DFT results

Task: estimate the DD-RSH-CAM result for substitutional Pb on the Ti site in cubic SrTiO3 [Pm-3m] (remark: this charge state isn't settled).
Answer: nearest-neighbour Pb–O distance, charge state +2 2.00 angstrom, off-centre displacement of the Pb atom at charge +2 0.22 angstrom, nearest-neighbour Pb–O distance, charge state +1 2.07 angstrom, off-centre displacement of the Pb atom at charge +1 0.03 angstrom, nearest-neighbour Pb–O distance, charge state 0 2.07 angstrom and off-centre displacement of the Pb atom at charge 0 0.00 angstrom

Task: estimate the HSE06 result for an Y–H defect pair (Y(Zr)–H(i)) in monoclinic ZrO2 (charge +1, spin 1/2, about C1 symmetry, nucleus: O with 2 Zr at 2.08 to 2.13 Å, 1 O at 2.31 Å and 1 Y at 2.47 Å, with the most spin) (remark: a lower, rearranged state exists).
Answer: net p-electron spin within the atom's projector augmented-wave sphere 0.445 electrons

Task: estimate the PBEsol ΔSCF on r²SCAN+rVV10 geometries result for a Cl atom (bonded to 3 Ta of the surface; one of 4 alike) of reacted MoCl5 (split into Mo (on Ta) and 5 × Cl (on Ta)) on adsorbate-free Ta (110) facet (coverage 0.81 per nm²) (remark: its lab check passed, but had no case like this; other products may be lower).
Answer: Cl 2p3/2 BE (vs. EF, one-point calibration to experiment) 199.63 eV

Q: What does r²SCAN+rVV10//rev-vdW-DF2 give for the reaction W((CH3)3CN)2(N(CH3)2)2(g) + 6 O2(g) → W(s) + 12 CO(g) + 15 H2(g) + 2 N2(g) (remark: this method missed its lab check, putting depositions too far uphill)?
A: The ΔEel for the reaction is -0.59 eV, the reaction free energy ΔG(T = 200 °C, pi = 1 bar for each gas) is -18.61 eV, the reaction free energy ΔG(T = 300 °C, pi = 1 bar for each gas) is -21.61 eV and the reaction free energy ΔG(T = 400 °C, pi = 1 bar for each gas) is -24.64 eV.